ordered CsMg0.5Cd0.5Cl3 (P-3m1, trigonal) / r²SCAN+rVV10 / magnetic moment 0.00 Bohr magnetons per atom
GaAlTe3 (Cc) / r2SCAN / magnetic moment 0.00 Bohr magnetons per atom
CaHgCl4 (calcium mercury chloride) (P2/c, monoclinic) / r²SCAN+rVV10 / magnetic moment 0.00 Bohr magnetons per atom
intermetallic La2Th (Immm, orthorhombic) / r2SCAN / magnetic moment 0.00 Bohr magnetons per atom
LiSr2Mg7P2 (lithium strontium magnesium phosphide) (P4/nmm, tetragonal) / r2SCAN / magnetic moment 0.00 Bohr magnetons per atom
MgRhAs (magnesium rhodium arsenide) (F-43m, cubic) / r2SCAN / magnetic moment 0.00 Bohr magnetons per atom
intermetallic LaZn2In4 (Cmmm, orthorhombic) / PBEsol / magnetic moment 0.00 Bohr magnetons per atom
KCa4Ta3S12 (potassium calcium tantalum sulfide) (I-42d, tetragonal) / r2SCAN / magnetic moment 0.00 Bohr magnetons per atom
TiVB4 (P6/mmm) / r2SCAN / magnetic moment 0.00 Bohr magnetons per atom
titanyl sulfate (P4/n, tetragonal) / r²SCAN+D4 / magnetic moment 0.00 Bohr magnetons per atom
Na6As (sodium arsenide) (R-3m, rhombohedral) / PBEsol / magnetic moment 0.00 Bohr magnetons per atom
LiSi2P5 (C2/m) / r²SCAN+rVV10 / magnetic moment 0.00 Bohr magnetons per atom